Computed values

| compound | space group | system | theory | result |
|---|---|---|---|---|
| YAlN2 | P4/mmm | - | PET-MAD-S 1.6 (machine-learned potential) | lowest zone-center optical phonon frequency (negative if imaginary) -325.9 cm⁻¹ |
| InGa2P3 | P3m1, #156 | +1.5% biaxial strain in (0001), no Poisson relaxation | DFT-PBEsol | lowest zone-center optical phonon frequency (negative if imaginary) 56.08 cm⁻¹ |
| Al2AsSb | R3m, #160 | - | DFT-PBE | lowest zone-center optical phonon frequency (negative if imaginary) 59.88 cm⁻¹ |
| SnGeSiO6 | P2, #3 | - | MACE-MPA-0 (machine-learned potential) | lowest zone-center optical phonon frequency (negative if imaginary) -97.55 cm⁻¹ |
| LiAgCl2 | R-3m, #166 | -0.8% axial strain in the [1-100] direction | DFT-PBEsol | lowest zone-center optical phonon frequency (negative if imaginary) 80.54 cm⁻¹ |
| Pb2SnNbO6 | P4/mmm | - | MACE-MPA-0 (machine-learned potential) | lowest zone-center optical phonon frequency (negative if imaginary) -97.30 cm⁻¹ |
| TaSbS5 | I4mm | - | MACE-MPA-0 (machine-learned potential) | lowest zone-center optical phonon frequency (negative if imaginary) -74.97 cm⁻¹ |
| BiCu | P6_3/mmc, #194 | - | DFT-PBEsol | lowest zone-center optical phonon frequency (negative if imaginary) 71.69 cm⁻¹ |
| Cd4TeS3 | P-43m, #215 | +2.4% [111] uniaxial strain, lateral dimensions fixed | DFT (LDA) | lowest zone-center optical phonon frequency (negative if imaginary) 47.65 cm⁻¹ |
| TaW | Cmmm, #65 | -1.2% (100) biaxial strain | CHGNet 0.3.0 (machine-learned potential) | lowest zone-center optical phonon frequency (negative if imaginary) 46.49 cm⁻¹ |
| CaSrSn2O6 | P4/mmm, #123 | 4 GPa | DFT-PBEsol | lowest zone-center optical phonon frequency (negative if imaginary) -213.2 cm⁻¹ |
| hcp palladium | P6_3/mmc, #194 | [1-100], [0001] shear strain component = +6.75% | CHGNet 0.3.0 (machine-learned potential) | lowest zone-center optical phonon frequency (negative if imaginary) 62.33 cm⁻¹ |
| Ba2IrO4 | I4/mmm, #139 | -1.5% axial strain in the [100] direction | DFT (LDA) | lowest zone-center optical phonon frequency (negative if imaginary) 99.38 cm⁻¹ |
| Cs2GeCl6 | Fm-3m | -2.25% biaxial strain in the (001) plane | PET-MAD-S 1.6 (machine-learned potential) | lowest zone-center optical phonon frequency (negative if imaginary) 60.29 cm⁻¹ |
| zinc-blende beryllium sulfide | F-43m, #216 | -3% [001] uniaxial strain, lateral dimensions fixed | DFT-PBE | lowest zone-center optical phonon frequency (negative if imaginary) 579.8 cm⁻¹; average high-frequency dielectric constant 5.318; directionally averaged long-wavelength refractive index 2.306; extraordinary minus ordinary refractive index -0.022 |
| Zr2N2O | I4/mmm, #139 | - | DFT (r2SCAN) | lowest zone-center optical phonon frequency (negative if imaginary) 166.9 cm⁻¹ |